Calculated properties

1. HfSSe (Se/Hf/S, bottom to top) atop monolayer SnS2, AbC BaC stacking, stacking listed bottom to top, anions in uppercase, layers strained to a common in-plane lattice constant: rev-vdW-DF2 (remark: not checked against measurements) potential step (top vacuum minus bottom vacuum) 4.3 mV, interlayer shear frequency ωS in the rigid-layer model 17.0 cm⁻¹, interlayer breathing mode of rigid layers 31.5 cm⁻¹
2. clean GaN(10-10), band of the antisymmetric C-H stretch of CH3 bonded to Si (the 3rd highest in wavenumber of 3 such; 2 modes per cell) at the reacting site after the step SiMe3(NMe2) → SiMe3* + NMe2*, cell area 1.0 nm²: rev-vdW-DF2 (remark: not checked against measurements; the product may have lower forms) integrated IR absorption intensity per cell, polarised along the surface normal 8.2 km/mol
3. Ce-doped β-Ga2O3 (C2/m, 1.67% of Ga sites substituted, 6.3×10²⁰ cm⁻³), r2SCAN cell dimensions of the dopant-free crystal, periodic neutral dopants on 6-coordinate sites with O ligands, spin-orbit effects excluded: LAK on r2SCAN geometries (remark: not checked against measurements; dopant states pin the Fermi level, so the carrier count is an estimate) mean energy of the third-lowest majority-spin Ce f level in the conduction band (above the valence band edge) 5.74 eV, bottom of the third-lowest majority-spin Ce f level in the conduction band (above the valence band edge) 5.64 eV, top of the third-lowest majority-spin Ce f level in the conduction band (above the valence band edge) 5.84 eV, filling of the third-lowest majority-spin Ce f level in the conduction band 0.0 %, share on Ce of the third-lowest majority-spin Ce f level in the conduction band 87 %
4. amorphous InGaZnO_x (In/Ga/Zn molar ratio 4/1/1), O atom (bonded to 2 In, 1 Ga and 1 Zn; 3.89 Å from the defect) at an O vacancy (charge +2; the missing O was bonded to 2 In, 1 Ga and 1 Zn; nearest metals Zn at 2.2 Å, Ga at 2.3 Å, In at 2.5 Å, In at 2.5 Å and Ga at 3.2 Å): r²SCAN (remark: such values missed their lab check; a learned potential made the glass; includes a lasting rearrangement of the glass) ¹⁷O quadrupole coupling constant (C_Q) -1.90 MHz, EFG tensor asymmetry 0.13
5. adsorbate-free β-Si3N4(0001), N atom (bonded to 2 C and Ta, and to Si of the surface; N-C 1.49 to 1.50 Å, N-Ta 2.25 Å, N-surface Si 1.87 Å) of intact adsorbed Ta(NMe2)5, adsorbed at a surface density of 0.67 × 10¹⁴ per cm²: PBEsol ΔSCF on r2SCAN+rVV10 geometries (remark: not checked against measurements; the surface is metastable, as it has a lower form; at best metastable, as a reacted form is lower) nitrogen 1s core-level binding-energy shift relative to N bonded to 2 C and Ta in gaseous Ta[N(CH3)2]5, mean of 5 atoms of this kind 2.43 eV
6. amorphous InGaZnO_x (In/Ga/Zn molar ratio 5/1/6), H atom (of a hydroxyl; nearest O at 0.988 and 1.74 Å; its O has In at 2.14 Å (which has 6 O), In at 2.40 Å (5 O)) at an O vacancy holding two H (charge +2; as one H on metal and a hydroxyl; the missing O was bonded to 2 In and 1 Ga; nearest metals Ga at 1.8 Å, In at 2.3 Å, In at 2.4 Å, Zn at 3.4 Å and Zn at 3.7 Å): LAK on r2SCAN geometries (remark: such values missed their lab check, which had only other elements; a learned potential made the glass) ²H C_Q 0.220 MHz, EFG tensor asymmetry 0.07
7. 1L-SnSe2 on polar 1L-In2Te3 (α-In2Se3 type), (2×2)/(√3×√3)R30° supercell, polar layer strained to match, polarization pointing toward SnSe2 on its tetrahedral side: optB86b-vdW (remark: not checked against measurements; rough, as the gap is nearly or fully closed) vacuum-to-vacuum electrostatic potential step (top minus bottom) 0.352 V
8. hexagonal La2O3 (P-3m1), vacancy of La next to interstitial H, charge -2, C1 but nearly Cs symmetry, local vibrational mode: the 3rd highest of 3, a bend or wag of H across its bond to O: r²SCAN (remark: its lab check passed, but had no case like this; may lie within the host's longitudinal optical band) harmonic frequency ω 558 cm⁻¹
9. aqueous cleavage of the Ge-O bond of Ge(GeH3)3-OGeH3 (a cluster model of germanium's native oxide) by HF with H3O⁺, 3 extra explicit H2O, [preassociated etchant] = 1 M, associative mechanism: r2SCAN-D4/SMD//B3LYP-D4 (remark: this method missed its lab check; no saddle was found, so a constrained structure stands in for it) ΔG_TS2 relative to the free reactants (Ge-O breaking, T = 25 °C) 12.8 kJ/mol
10. gaseous Si(NCO)4, name: tetrakis(isocyanato)silane: G0W0@ωB97X-D3(BJ)//ωB97X-D3(BJ) (remark: not checked against measurements) binding energy of occupied level 8, counted from the highest, with levels of like energy grouped 23.1 eV, binding energy of occupied level 9, counted from the highest, with levels of like energy grouped 29.8 eV, binding energy of occupied level 10, counted from the highest, with levels of like energy grouped 34.7 eV
11. a-Ga-Zn-O (cation ratio Ga:Zn = 2:1), Ga atom (bonded to 4 O; 3.21 Å from the defect) at an O vacancy with one H 3.6 Å away (charge -1; as H on metal; the missing O was bonded to 2 Ga and 1 Zn; the metals nearest to the vacant site are Ga at 1.5 Å, Ga at 1.6 Å, Zn at 2.1 Å, Ga at 3.2 Å and Ga at 3.2 Å): HSE06 on r2SCAN geometries (remark: such values missed their lab check; a learned potential made the glass; metals trap two of the electrons; includes a lasting rearrangement of the glass; the sign means little, as η is near 1) gallium-71 quadrupolar coupling C_Q -15.8 MHz
12. Al7BN8 (Cm, monoclinic), rhenium at the boron position, ordered phase of the alloy: HSE06 (remark: spin-orbit coupling matters here, and is left out; less sure for a partly filled d or f shell; the host's gap may be too narrow) acceptor ionization energy (-/0) 3.96 eV, (-/0) acceptor level below the conduction band 1.08 eV, (2-/-) double acceptor level above the valence band 4.50 eV, (2-/-) double acceptor level below the conduction band 0.55 eV
13. a-Ga-Zn-O (cation ratio Ga:Zn = 1:5), O atom (bonded to 4 Zn; 3.72 Å from the defect) (the lower in coupling of 2 such) at an O vacancy (charge +2; the missing O was bonded to 2 Ga and 1 Zn; nearest metals Ga at 2.1 Å, Zn at 2.6 Å, Zn at 3.0 Å, Ga at 3.3 Å and Zn at 3.4 Å): HSE06 on r2SCAN geometries (remark: such values missed their lab check; a learned potential made the glass; the sign means little, as η is near 1) ¹⁷O quadrupole coupling constant (C_Q) 1.93 MHz
14. OH-covered monoclinic HfO2(-111) (2.3 terminal OH nm⁻², 2.3 bridging OH nm⁻²), band of the Hf-O stretch of O bonded to three Hf and Si (mixed with the skeletal bend at Si bonded to two Cl, two O and Si; one mode per cell) at the reacting site after the step O-H* + Si2Cl6 → O-Si(SiCl3)Cl2* + HCl (SiCl3 = trichlorosilyl), cell area 1.3 nm²: r2SCAN+rVV10 (remark: not checked against measurements; the product may have lower forms; less sure, as it couples to atoms that were held) integrated IR absorption intensity per cell, polarised along the surface normal 1.8 km/mol
15. InGaZnO4 in a low-density amorphous state at 5.24 g/cm³, hydroxyl's O at interstitial H (charge -1; with two electrons trapped on metals): HSE06 on r2SCAN geometries (remark: such values missed their lab check; a learned potential made the glass; some sites may ionize in a larger cell; some sites aren't minima in HSE06; most sites include a lasting rearrangement of the glass; most sites are probably less stable than at charge +1) average absolute ¹⁷O quadrupole coupling constant C_Q for 34 sites 6.19 MHz, smallest absolute ¹⁷O NQCC (C_Q) of 34 oxygen sites 3.89 MHz, highest absolute value of C_Q(¹⁷O) across 34 sites 7.48 MHz, 1σ dispersion in the magnitude of C_Q (e²qQ/h) for ¹⁷O over 34 sites 0.88 MHz
16. isolated slab of 10 cation layers cleaved from bulk rutile TiO2 (P42/mnm) along the (001) plane, 2×2 cell, 4 × (O → 2 F) on each face, 84 Å² cell: r2SCAN on r2SCAN+rVV10 geometries (remark: not checked against measurements) E_surf (mean of both faces, relative to the crystal and free HF and H2O at 0 K) -0.21 J/m^2, reaction energy relative to the bare film per O replaced by 2 F, consuming HF and releasing H2O (negative if favorable) -2.159 eV, magnitude of the vacuum-level step across the film 0.02 eV
17. GaAs (gallium arsenide), tin at the arsenic position, charge 0, spin 1/2, about C1 symmetry, nucleus: As with 4 Ga at 2.45 to 2.47 Å, 3.99 Å from the atom with the most spin: DD-PBE0 on HSE06 geometries (remark: probably depends on the cell's size; sensitive to the k-mesh) N↑ − N↓ in the atom's Voronoi cell 0.041 electrons
18. Li and Ga co-doped wurtzite ZnO (16.7% and 16.7% of cation sites, respectively), 0 GPa, one Zn32Li8Ga8O48 quasirandom supercell, lowest of the unconstrained ferroelectric switching paths found, 48 formula units: LDA (remark: not checked against measurements) polarization switching barrier 54.3 meV per formula unit
19. AlSb (aluminum antimonide) (F-43m, cubic), copper on the aluminum sublattice at the Al-core 30° Shockley partial dislocation, Burgers vector 1/6⟨112⟩, line along ⟨110⟩, glide plane (111), core structure: glide set, with its core atoms paired along the line, one defect per 17.5 Å of line: HSE06 on r2SCAN geometries (remark: not checked against measurements) equilibrium charge state q at the dislocation core for EF = E_VBM + Eg/2 0.00 e, ground-state charge of the defect in bulk material away from the dislocation, EF at the middle of the band gap -2 e, charge transition level ε(+1/0) at the dislocation core, relative to the bulk VBM 0.32 eV, charge transition level ε(0/-2) at the dislocation core, relative to the bulk VBM 1.10 eV, Fermi level above the bulk VBM at which the defect in the bulk changes between charge states +1 and 0 0.00 eV, Fermi level above the bulk VBM at which the defect in the bulk changes between charge states 0 and -1 0.20 eV
20. H2O2-induced oxidation in water of the Ga–P linkage in a Ga(OH)2(H2O)–PH2 cluster representing GaP, 3 extra explicit H2O, [etchant] = 1 M, multistep oxidation pathway: DLPNO-CCSD(T)/CBS//B3LYP-D4 plus ωB97M-V/SMD solvation (remark: this method missed its lab check; includes the metal's uptake of water; the metal may hold too few waters) G_rel of the 1st TS (Ga–O formation with 2-fold H transfer, 25 °C, separated reactants as reference) 58.9 kJ/mol, relative free energy ΔG of IM1 at 25 °C (bond still intact, new ligand other than water at the metal centre, separated reactants taken as zero) 9.3 kJ/mol, ΔG of TS2 vs. separated reactants (H transfer, 25 °C) 79.9 kJ/mol, Gibbs free energy change at 25 °C from the separated reactants to the second intermediate, with the bond intact and a new non-water ligand on the metal center 31.8 kJ/mol, TS3 Gibbs energy relative to the separated reactants at 25 °C (P-O formation, Ga-P rupture, O-O rupture, H transfer) 83.9 kJ/mol
21. nitrogen interstitial near the heterointerface of an amorphous Al2O3 film on amorphous InGaZn4O7, d = 1.7 Å into a-InGaZn4O7 (interface 1), coordination 1 Al + 2 O for charge +3 and 1 O + 3 Zn for charge -1: HSE06 (remark: one site in one model) net spin moment, q = -1 0.00 μB, distance from the N atom to its nearest bonded neighbor, O, in the -1 charge state 1.480 Å, partial charge of the nitrogen atom from intrinsic atomic orbitals, charge state -1 -1.12 e
22. Ti(N(CH3)2)Cl2* on Si–Ti-terminated Ti5Si3(0001): rev-vdW-DF2 (remark: the program warned about an electronic state) net Bader charge of the adsorbate -0.47 e, work function change upon adsorption at one adsorbate per 1.44 nm² -0.21 eV, largest harmonic frequency of the adsorbed species 3017 cm⁻¹
23. gaseous Bi(OtBu), name: (tert-butoxo)bismuth: binary-encounter-Bethe (BEB) theory on G0W0 levels//ωB97X-D3(BJ) (remark: this method missed its lab check) maximum total electron-impact ionization cross section 18.7 Å²
24. amorphous In-Zn oxide (In:Zn = 2:1), nearest metal to an H on metal at interstitial H (charge -1): LAK on r2SCAN geometries (remark: such values missed their lab check; a learned potential made the glass; some sites may ionize in a larger cell; some sites include a lasting rearrangement of the glass; most sites probably have a lower form) mean absolute ⁶⁷Zn NQCC (C_Q) across 16 sites where that atom is Zn 19.3 MHz, minimum magnitude of the ⁶⁷Zn quadrupolar coupling constant C_Q over 16 sites where that atom is Zn 9.7 MHz, ⁶⁷Zn C_Q magnitude (max of 16 Zn sites) 27.1 MHz, spread (1 s.d.) in the absolute value of the nuclear quadrupole coupling constant C_Q of ⁶⁷Zn among 16 sites where the atom is zinc 4.3 MHz, site-averaged ⁶⁷Zn quadrupolar coupling magnitude abs(C_Q) over 11 sites bonded to 3 O and 1 H 19.7 MHz, site-averaged ⁶⁷Zn quadrupolar coupling magnitude abs(C_Q) over 4 sites bonded to 4 O and 1 H 17.7 MHz
25. hydrogenated amorphous SiC with 42 atomic percent hydrogen (simulated as Si40C44H60), reaction Si-H + H2S → Si-SH + H2 of one molecule with one Si-H bond, mean value for 3 representative bonds: r2SCAN on r2SCAN+rVV10 geometries (remark: barely checked against measurements; the glass is a bond-switching model; probably about 0.2 eV too low, to judge by coupled cluster on molecules) energy of the activated complex relative to the free gas and the bare glass 2.88 eV, ΔE‡ relative to the molecule's lowest minimum beside the bond 2.35 eV
26. Al(CH3)2 + NiCl2 → Al(CH3)2Cl + NiCl reaction with all species adsorbed on Al-terminated NiAl(100): r2SCAN+rVV10//rev-vdW-DF2 (remark: the same calculation in rev-vdW-DF2 missed its lab check; close to its periodic image, so may depend on the cell's size; further bonds break past the saddle) activation barrier from reactants adsorbed at infinite separation 0.53 eV
27. aqueous cleavage of the Si-N bond of SiCl(OH)2-NHSiH3 (a cluster model of nitride with leftover Cl) by OH⁻ with N(CH3)4⁺, 3 extra explicit H2O, [preassociated etchant] = 1 M, associative mechanism: LC-ωPBE-D3(BJ)/SMD//B3LYP-D4 (remark: this method missed its lab check; ωB97M-V's Si-N barriers are far below those from measured etch rates) largest free energy barrier at 25 °C measured from the reactants or any preceding minimum 68.0 kJ/mol, base-10 logarithm of the per-bond Eyring rate in s⁻¹ at 25 °C and a pre-associated etchant concentration of 1 mol L⁻¹ 0.9
28. Al at the Σ3 (111)[1-10] symmetric tilt grain boundary in bcc W, W-site substitution, solute areal density 5.75 nm⁻²: r²SCAN (remark: the solute changed the boundary's structure) smallest distance between an aluminum atom and any tungsten atom 2.45 Å, net atomic charge of the Al solute from Bader analysis 1.68 e, additional expansion perpendicular to the boundary plane vs. the clean boundary -0.27 Å
29. layered hexagonal (held flat) AlN with P on 2.08% of the anion sites, stress-free, Al48PN47 cell: HSE06 on r2SCAN+rVV10 geometries (remark: this method missed its lab check) calculated VBM–CBM gap (counting any defect levels) 4.36 eV
30. otherwise H-terminated Si(001)-2×1, band of the Ge-H stretch of GeH bonded to three Si (one mode per cell) at the reacting site after the step H2O(g) → OH* + H* (at the two atoms of one dimer (bare Si and bare Ge)), cell area 2.4 nm²: rev-vdW-DF2 (remark: not checked against measurements; the product may have lower forms) integrated IR absorption intensity per cell, polarised along the surface normal 23 km/mol
31. one Ga atom on free-standing monolayer 1H-WSe2 with a vacancy of one W and three of its Se neighbours (cut from the upper face), where it lands from above, in a periodic sheet of 77 atoms: HSE06+rVV10 on r2SCAN+rVV10 geometries ε_HOMO relative to E_vac on the atom's side -5.14 eV, LUMO energy relative to the vacuum level on the atom's side -4.34 eV
32. a-In-Ga-O (cation ratio In:Ga = 2:1), In atom (bonded to 6 O; 2.63 Å from the defect) at interstitial H (charge +1; as a hydroxyl; nearest metals In at 2.5 Å, Ga at 2.6 Å, In at 2.6 Å, Ga at 2.8 Å and In at 2.8 Å): r²SCAN (remark: such values missed their lab check, which had only other elements; a learned potential made the glass; the sign means little, as η is near 1) QCC C_Q for In-115 68 MHz, EFG tensor asymmetry 0.92